Computed values

| Crystal | Space group | Method | Hole mass (harmonic mean over directions) [m_e] | Shear modulus (Hill average) [GPa] | Young's modulus (Hill average) [GPa] | Highest zone-centre vibration of the computed cell [cm⁻¹] | Energy of mixing from Rb2PdH4 and Cs2PdH4 in the I4/mmm structure [meV/atom] | Poisson's ratio (Hill average) |
|---|---|---|---|---|---|---|---|---|
| tetragonal CsRbPdH4 | I-4m2, tetragonal | AM05 | 6.924 | 5.22 | 13.62 | 1856 | 5.306 | 0.305 |